Computed values

chalcopyrite silver aluminum diselenide, ε_[100] = -2%, uniaxial
functional: DD-RSH-CAM
theoretical minimum vertical band gap: 2.831 eV
experiment: unstrained AgAlSe2 (chalcopyrite, I-42d): band gap 2.55 eV

indium(III) phosphide, ε$_{biax}$ = -2% in the (110) plane
functional: MGGAC
theoretical minimum vertical band gap: 1.800 eV
experiment: unstrained InP (sphalerite, F-43m): band gap 1.35 eV (at Γ)